First-principles data

With SevenNet-0+D3(BJ) (machine-learned potential), we obtain for ZrP2O6F2 in P-3m1 (+3% biaxial strain in the (0001) plane) an atomic volume of 14 Å3/atom.